Calculations on AgMgPO4 (I-4) with r2SCAN meta-GGA yield a 4d-projected electron count per Ag site in the occupied bands of 9.9, a normalized first moment of the occupied Ag 4d projected density of states about the VBM of -1.17 eV, a 3p-projected electron count per P site in the occupied bands of 1.1, a normalized first moment of the occupied P 3p projected density of states about the VBM of -5.84 eV, a 2p-projected electron count per O site in the occupied bands of 5.2 and a normalized first moment of the occupied O 2p projected density of states about the VBM of -3.62 eV.